Computed values

* amorphous In-Ga-Zn-O (In:Ga:Zn = 2:2:1), Ga atom (bonded to 4 O at 1.82 to 1.90 Å) (the higher in coupling of 2 such), pristine, quenched model 4: r²SCAN (remark: such values missed their lab check; a learned potential made the glass) ⁷¹Ga quadrupole coupling C_Q (eQV_zz/h) 16.5 MHz, η (EFG) 0.26
* clean (001) surface of monoclinic HfO2, ordered monolayer of the thiol C11H24OS (R-SH → RS* + H*, R = 11-hydroxyundecyl, H* on a surface anion), packing density 3.79 molecules/nm², 1 per supercell: rev-vdW-DF2 (remark: this kind of calculation missed its lab check; such tilts were far too large) angle between the chain axis and the surface normal 49 deg
* free-standing (0001) film of 12 cation layers cut from layered hexagonal (P63/mmc) AlN, Miller indices referred to a 3.3 × 3.3 × 4.1 Å cell, clean surface: r²SCAN+rVV10 (remark: not checked against measurements) mean interplanar spacing of cation planes 1 and 2 over both film surfaces, indexed from each surface inwards 2.001 Å, mean interplanar spacing of cation planes 2 and 3 over both film surfaces, indexed from each surface inwards 2.072 Å, mean interplanar spacing of cation planes 3 and 4 over both film surfaces, indexed from each surface inwards 2.058 Å, mean interplanar spacing of cation planes 4 and 5 over both film surfaces, indexed from each surface inwards 2.060 Å, mean interplanar spacing of cation planes 5 and 6 over both film surfaces, indexed from each surface inwards 2.059 Å, mean interplanar spacing of cation planes 6 and 7 over both film surfaces, indexed from each surface inwards 2.059 Å
* interstitial H in amorphous In-Zn oxide (In:Zn = 1:5), 150-atom sample no. 5, Fermi level at the conduction band minimum, against ½H2: HISS (remark: a learned potential made the glass; the activation energy is too high, to judge by measurements) formation plus migration energy for long-range diffusion, from the lowest-energy site, charge state +1 0.55 eV
* H/Si0.5Ge0.5(100)-(2×1) at a coverage of one H on each dimer atom, etch step (*Ge)(*Si)SiF2 + HF(g) → (*Ge)SiF3 + *SiH (HF breaking the Si-Si back bond; once the site has reacted with 1 HF), at the Si that starts bonded to F at 1.60, F at 1.61, Si at 2.35 and Ge at 2.39 Å, whose 2.35 Å bond breaks, 1.22 nm² cell: HSE06-D3(BJ)//r²SCAN+rVV10 (remark: its k-points omit Γ, so the gap may be too wide; one random arrangement of the alloy) calculated electronic band gap of the thin slab prior to the step, with surface states included 2.11 eV, highest occupied orbital energy of the initial slab on the absolute vacuum scale -5.45 eV, slab LUMO energy vs. vacuum before the reaction step -3.34 eV, calculated E_g of the thin slab at the TS, surface states included 1.96 eV, calculated electronic band gap of the product-adsorbed thin slab, with surface states included 2.21 eV
* O interstitial in an amorphous Ga-Zn mixed oxide (Ga:Zn = 1:1 by moles of metal), peroxo site, q = 0 geometry: d(O–Ga) = 1.91 Å, d(O–Zn) = 2.00 Å, d(O′–Ga) = 1.89 Å, d(O′–Zn) = 2.32 Å: HSE06 (relaxed in HSE06) (remark: a learned potential made the glass; not checked against measurements, and a related check on crystals missed; one site in one model; a lower form of another sort isn't counted) effective correlation energy U -1.13 eV
* amorphous Si2N2O with 1.7 NH2/nm², 3.4 OH/nm² and 3.4 NH/nm², band of the rock of NH2 bonded to Si (mixed with the motion of the slab's own bonds; the higher in wavenumber of 2 such; one mode per cell), supercell cross-section 1.2 nm²: r²SCAN+rVV10 (remark: not checked against measurements; one small patch, and a learned potential made the glass) I_IR per cell (E ⊥ surface) 0.1 km/mol
* removal of one chlorine atom from an isolated GeH3Cl molecule to leave GeH3: CCSD(T)//ωB97X-D3(BJ) (remark: not checked against measurements) ΔE_diss(0 K) 4.08 eV
* bare Co(0001) surface relative to amorphous SiO2 with 4.1 OH nm⁻², initial uptake of bis(cyclopentadienyl)cobalt after the inhibitor acetylacetone (enol) (100 Pa; a full layer wherever it stays), precursor pressure of 10 Pa: transition-state theory on rev-vdW-DF2//r²SCAN+rVV10 (no better than guessing on published processes) (remark: this method missed its lab check on sticking probabilities; first steps on ideal surfaces, not a film's selectivity; one patch of a glass that a learned potential made; the slab has a lower form; this approach missed its lab check on selectivity; uptake on Co(0001) may be too high) log10(R_Co(0001)/R_SiO2) for uptake at 150 °C -16.0, log10(R_Co(0001)/R_SiO2) for uptake at 250 °C -14.2, log10(R_Co(0001)/R_SiO2) for uptake at 350 °C -12.9
* dication [InF(H2O)5]²⁺ in water, octahedral coordination, spin singlet: ωB97M-V/SMD//B3LYP-D4 with no outer waters IAO partial charge of In 1.75 e, Knizia IAO charge on the ligated F atom -0.70 e, average intrinsic atomic orbital (IAO) charge per coordinated water molecule 0.19 e, most positive H atomic charge (IAO) 0.448 e
* bare (0001) face of ruthenium, tetrakis(dimethylamido)hafnium adsorbed on a full inhibitor layer of C6H6 (bound by C6H6 → C6H6*; 2.5 per nm²), simulation cell cross-section 1.57 nm²: transition-state theory on r²SCAN+rVV10 (remark: not checked against measurements; with estimated vibrations) k_B T² d ln k_des/dT for molecular desorption at 250 °C 0.74 eV, log10 of the attempt frequency for molecular desorption in s⁻¹ at 250 °C 19.1, log10 of the molecular desorption rate constant in s⁻¹ at 150 °C 10.2, log10 of the molecular desorption rate constant in s⁻¹ at 250 °C 12.0, log10 of the molecular desorption rate constant in s⁻¹ at 350 °C 13.1
* clean (100) surface of TiN, reaction Mo(PhEt)2 → Mo(PhEt)* + PhEt* (Mo(PhEt)2 = bis(ethylbenzene)molybdenum) at a full inhibitor layer of pyridine (bound by pyridine → C5H4N* + ½ H2; 4.5 per nm²), less one molecule per cell,, 10 Pa gas pressure, 1.78 nm² cell: transition-state theory on rev-vdW-DF2//r²SCAN+rVV10 (remark: not checked against measurements; a structure isn't fully relaxed; from a constrained structure, not a true saddle; the final products' energy is unknown; with estimated vibrations) log10 of the site-normalised net rate (s⁻¹) at 150 °C, parallel reactions not considered -58.7, log10 of the site-normalised net rate (s⁻¹) at 250 °C, parallel reactions not considered -47.8, log10 of the site-normalised net rate (s⁻¹) at 350 °C, parallel reactions not considered -40.4